First-principles data

With r2SCAN, we obtain for SrCaGa3 (Cmcm) a shortest Ga–Ga distance of 2.48 Å, a minimum calcium–gallium bond distance d_min of 3.18 Å and a minimum strontium–gallium bond distance d_min of 3.41 Å.

With r2SCAN, we obtain for Ta2Co2Rh (P4/mbm) a minimum tantalum–cobalt bond distance d_min of 2.43 Å and a minimum cobalt–rhodium bond distance d_min of 2.69 Å.